Calculated properties

RPBE//r²SCAN+rVV10 run on α-cristobalite SiO2(101) with 4.9 single silanols per nm², reaction O-H* + SiMe3Cl + NMe3 → O-SiMe3* + NMe3·HCl (first ligand exchange), 1.63 nm² cell (remark: not checked against measurements) finished: adsorption energy of both molecules together, before reaction, negative if bound = -0.20 eV, E_rxn (separated products vs. separated reactants) = -0.34 eV, reaction energy from separated reactants to separated products, best site found = -0.31 eV, reaction energy ΔE, separated reactants → adsorbed products (before desorption) = 0.19 eV, energy required to desorb the gaseous product = -0.53 eV